r²SCAN gives an interstitial H defect in the near-interface region of a SiO$_2$/4H-SiC(1$\bar{1}$00) stack (0.9 Å inside a-SiO$_2$ from interface 1, O coordination number 1 (q = +1) and 1 (q = -1)) (remark: one site in one model; the H stays a proton, with its electrons on the stack's own atoms; the same calculation in HSE06 missed its lab check) a +1/-1 CTL referenced to the 4H-SiC VBM of 1.18 eV.